Computed values

compound; symmetry; method; calculated direct band gap [eV]
monoclinic V2Se9; C2/c, #15; DFT-HSE06; 1.75